DFT results

With optB86b-vdW, we obtain for Te8IBr in P1 a density of 5.66 g/cm³ and an energy above competing phases of 94 meV/atom.
With r2SCAN+rVV10, we obtain for NaPbBiCl6 in P-6, No. 174 a volume of 23.2 Å³ per atom.
With r2SCAN meta-GGA, we obtain for Co3PdN in Pm-3m, No. 221 a magnetic moment of 1.13 μB per atom.
Calculations on RbBaLuF6 in P-6 with HSE06 hybrid DFT yield a calculated least direct gap of 8.76 eV.
Calculations on Na3V5O12 in C2/c, No. 15 with r2SCAN meta-GGA (remark: the magnetic order is undecided) yield a magnetic moment of 0.20 μB per atom.
With r2SCAN meta-GGA, we obtain for CH3NH3SnI3 in R3m, No. 160 a formation energy of -0.39 eV per atom.
Calculations on K2Lu2MnO5 in R3m, No. 160 with r2SCAN meta-GGA yield a volume of 14.8 Å³ per atom.
Calculations on KCu4Ge2 in R-3m, No. 166 with r2SCAN+rVV10 yield a magnetic moment of 0.00 μB per atom.